Within transition-state theory on HSE06-D3(BJ)//r²SCAN+rVV10, MoCl5 adsorbed on a full inhibitor layer of 1-octanethiol (bound by OctSH + OH* → C8H17S* + H2O; 4.5 per nm²) on a-Al2O3 with a surface OH coverage of 7.2 per nm² (lateral cell area: 1.11 nm²) (remark: not checked against measurements; its electronic state is in doubt; one patch of a glass that a learned potential made; the slab has a lower form; with estimated vibrations) is found to have a log10 of the rate constant of molecular desorption in s⁻¹ (250 °C) of 12.7.
Bis(ethylcyclopentadienyl)ruthenium adsorbed on a full inhibitor layer of acetic acid (bound by AcOH + OH* → C2H3O2* + H2O; 5.7 per nm²) on native cobalt oxide, modelled as wurtzite CoO(0001) with 5.7 bridging OH/nm² (lateral cell area: 1.40 nm²) was studied in transition-state theory on HSE06-D3(BJ)//r²SCAN+rVV10 (remark: not checked against measurements; with estimated vibrations), where its log10 of the rate constant of molecular desorption in s⁻¹ (150 °C) equals 11.9.
Within transition-state theory on ωB97M-V//r²SCAN+rVV10, methoxo(methyl)bis(methylcyclopentadienyl)hafnium adsorbed on a full inhibitor layer of bis(dimethylamino)dimethylsilane (bound by SiMe2(NMe2)2 + H* → SiC4H12N* + C2H7N; 1.7 per nm²) on amorphous HfO2 with 6.7 OH per nm² (1.19 nm² cell) (remark: not checked against measurements; one patch of a glass that a learned potential made; with estimated vibrations) is found to have a log10 of the rate constant of molecular desorption in s⁻¹ (150 °C) of 9.9, a log10 of the rate constant of molecular desorption in s⁻¹ (250 °C) of 11.6 and a log10 of the rate constant of molecular desorption in s⁻¹ (350 °C) of 12.7.
H2 adsorbed on a full inhibitor layer of ethanol (bound by EtOH → C2H5O* + ½ H2; 4.7 per nm²) on Cu(111) (clean surface) (lateral cell area: 1.48 nm²) was studied in transition-state theory on rev-vdW-DF2//r²SCAN+rVV10 (remark: r2SCAN+rVV10 missed its lab check on layers' densities and losses), where its log10 of the rate constant of molecular desorption in s⁻¹ (150 °C) equals 12.5, its log10 of the rate constant of molecular desorption in s⁻¹ (250 °C) equals 12.4, its log10 of the rate constant of molecular desorption in s⁻¹ (350 °C) equals 12.3 and its log10 of the rate constant of molecular desorption in s⁻¹ (450 °C) equals 12.2.
MoCl5 adsorbed on a full inhibitor layer of benzoic acid (bound by PhCOOH + NH2* → C7H5O2* + NH3; 4.3 per nm²) on amorphous Si3N4 with 4.3×10¹⁴ cm⁻² NH2 and 4.3×10¹⁴ cm⁻² NH (lateral cell area: 1.16 nm²) was studied in transition-state theory on rev-vdW-DF2//r²SCAN+rVV10 (remark: not checked against measurements; one patch of a glass that a learned potential made; the slab has a lower form; with estimated vibrations), where its log10 of the rate constant of molecular desorption in s⁻¹ (250 °C) equals 12.2.
H2 adsorbed on Cu2O(100) with 5.6 bridging OH per nm² (a model of copper's native oxide), carrying the product of Ru(EtCp)2 → C14H17Ru* + H* (by C-H scission, and then H2O leaves to the gas, taking the surface's OH with it) (lateral cell area: 1.43 nm²) was studied in transition-state theory on r²SCAN+rVV10 (remark: not checked against measurements; the precursor's own reaction is doubtful; the reference surface relaxed to a lower form), where its log10 of the rate constant of molecular desorption in s⁻¹ (350 °C) equals 13.1 and its log10 of the rate constant of molecular desorption in s⁻¹ (450 °C) equals 13.1.
Pentakis(dimethylamido)tantalum adsorbed on a full inhibitor layer of acetic acid (bound by AcOH → C2H3O2* + ½ H2; 7.4 per nm²), less one molecule per cell, on W(110) (clean surface) (lateral cell area: 1.48 nm²) was studied in transition-state theory on optB88-vdW//r²SCAN+rVV10 (remark: not checked against measurements; with estimated vibrations), where its log10 of the rate constant of molecular desorption in s⁻¹ (150 °C) equals 11.4 and its log10 of the rate constant of molecular desorption in s⁻¹ (250 °C) equals 13.0.
(dimethylamino)trimethylsilane adsorbed on Si0.5Ge0.5(100)-(2×1), with one H on each dimer atom (1.22 nm² cell) was studied in transition-state theory on optB88-vdW//r²SCAN+rVV10 (remark: not checked against measurements; one random arrangement of the alloy), where its log10 of the rate constant of molecular desorption in s⁻¹ (150 °C) equals 10.7, its log10 of the rate constant of molecular desorption in s⁻¹ (250 °C) equals 11.9 and its log10 of the rate constant of molecular desorption in s⁻¹ (350 °C) equals 12.7.
Si2H6 adsorbed on H-terminated Si(100)-(2×1), one H per surface dimer atom (lateral cell area: 1.18 nm²) was studied in transition-state theory on HSE06-D3(BJ)//r²SCAN+rVV10 (remark: not checked against measurements), where its log10 of the rate constant of molecular desorption in s⁻¹ (150 °C) equals 10.5, its log10 of the rate constant of molecular desorption in s⁻¹ (250 °C) equals 11.5, its log10 of the rate constant of molecular desorption in s⁻¹ (350 °C) equals 12.1 and its log10 of the rate constant of molecular desorption in s⁻¹ (450 °C) equals 12.6.
HfCl4 adsorbed on a full inhibitor layer of dichlorodimethylsilane (bound by SiMe2Cl2 + H* → SiC2H6Cl* + HCl; 2.8 per nm²) on a-SiO2 with a surface OH coverage of 4.1 per nm² (lateral cell area: 1.45 nm²) was studied in transition-state theory on ωB97M-V//r²SCAN+rVV10 (remark: not checked against measurements; one patch of a glass that a learned potential made; the slab has a lower form; with estimated vibrations), where its log10 of the rate constant of molecular desorption in s⁻¹ (150 °C) equals 10.7, its log10 of the rate constant of molecular desorption in s⁻¹ (250 °C) equals 12.1 and its log10 of the rate constant of molecular desorption in s⁻¹ (350 °C) equals 13.0.
Tetrakis(dimethylamido)hafnium adsorbed on a full inhibitor layer of bis(dimethylamino)dimethylsilane (bound by SiMe2(NMe2)2 → SiC4H12N* + C2H6N*; 1.3 per nm²) on bare C54-TiSi2(001) (1.57 nm² cell) was studied in transition-state theory on r²SCAN+rVV10 (remark: not checked against measurements; the slab has a lower form; with estimated vibrations), where its log10 of the rate constant of molecular desorption in s⁻¹ (150 °C) equals 12.2.
Within transition-state theory on optB88-vdW//r²SCAN+rVV10, methoxo(methyl)bis(methylcyclopentadienyl)hafnium adsorbed on a full inhibitor layer of 3-hexyne (bound by hexyne → C6H9* + ½ H2; 3.2 per nm²), less one molecule per cell, on Ru(0001) (clean surface) (lateral cell area: 1.57 nm²) (remark: not checked against measurements; with estimated vibrations) is found to have a log10 of the rate constant of molecular desorption in s⁻¹ (150 °C) of 10.5 and a log10 of the rate constant of molecular desorption in s⁻¹ (250 °C) of 12.1.